| crystal | symmetry | functional | result |
|---|---|---|---|
| C4H8F2O6Pb2S2 | C2/c, monoclinic | r2SCAN+rVV10 | shear modulus 13.0 GPa; Young's modulus 35.3 GPa; Poisson ratio 0.36; density 4.24 g/cm³; hydrostatic bulk modulus 34.4 GPa; universal anisotropy index 1.4 |
| TiRh2Pt | P4/mmm, tetragonal | r2SCAN meta-GGA | resistivity times mean free path along worst axis 10.0 ×10⁻¹⁶ Ω m² |
| Na3LuAt6 | C2 | r2SCAN+rVV10 | energy above hull 16 meV/atom; density 6.29 g/cm³; formation energy with spin-orbit coupling -1.109 eV/atom |
| Sc5Rh4Sn | P4/mmm, tetragonal | r2SCAN meta-GGA | interband ε2 (3 eV) 11; interband ε2 (5 eV) 12 |
| Cs4SnCl6 | R-3c, rhombohedral | r2SCAN+rVV10 | mean Bader charge (Cs) 0.86 e; mean Bader charge (Sn) 1.29 e; mean Bader charge (Cl) -0.79 e |
| BaNdCuO2(BO3) | P4bm, tetragonal | r2SCAN meta-GGA | distance to the next valence band of its spin 0.89 eV |
| CuGe12Si16P3 | P1, triclinic | HSE06 hybrid DFT | calculated band gap 0.6 eV |
| NiIr2Sn4 | R-3m, rhombohedral | r2SCAN meta-GGA | shear modulus 51.0 GPa; Young's modulus 136 GPa; Poisson ratio 0.33; density 11 g/cm³; hydrostatic bulk modulus 134 GPa; universal anisotropy index 0.73 |
| Ca2Ga2Sn | Cmmm, orthorhombic | r2SCAN meta-GGA | electrons per atom (filled shells, Sn 5p) 3.4; band centre from the Fermi level (filled shells, Sn 5p) -2.08 eV |
| SrUO4 | R-3m | r2SCAN shifted to the HSE06 gap | onset of direct absorption at 1 per μm 3.89 eV; calculated onset above band gap 0.35 eV; onset of direct absorption at 10 per μm 3.90 eV; direct absorption at 589 nm 0.00 per μm; efficiency of an ideal solar cell 0.5 μm thick by direct absorption 0.1 % |
| FeRh3Ga2 | P4/mmm, tetragonal | r2SCAN meta-GGA | mean interband ε2 from 800 to 2500 nm 21 |
| Bi3ScO7 | C222_1, orthorhombic | r2SCAN meta-GGA | states at the Fermi level per eV per atom of its element (Bi 6s) 0.056; states at the Fermi level per eV per atom of its element (Bi 6p) 0.014; states at the Fermi level per eV per atom of its element (Sc 3d) 0.031; states at the Fermi level per eV per atom of its element (O 2p) 0.065 |